r2SCAN+rVV10 gives one Cu adatom on the Pt(111) surface biaxially compressed by 1.5% (remark: the program warned about an electronic state) a shortest adatom–Pt bond length at the saddle point of the hop with the lowest activation energy of 2.41 Å, a h$_{TS}$ of the easiest hop (zero at the clean surface's outermost atom) of 1.88 Å, a net Bader charge at the saddle point of the lowest-energy hopping path of 0.41 e and a magnitude of the adatom's Hirshfeld spin moment at the transition state of the lowest-barrier hop of 0.00 μB.